Within phonons alone in r2SCAN, at 300 K, Sc4Pd3Cu (space group P4/mmm) is found to have a r2SCAN electron mean free path at 300 K of 7.2 nm.